Simulation summary

Ir (Fm-3m, No. 225), solute Ru on the (111) surface, vicinal (332) face without reconstruction, 12.5 Å terraces separated by close-packed B ledges (triangular microfacets), one ledge-attached Ru adatom per 8.1 Å of ledge
functional: r2SCAN+rVV10 on rescaled PBEsol geometries
remark: relaxed with another moment than this method's; a lower electronic state may be missing
local magnetic moment on Ru: 2.0 μ_B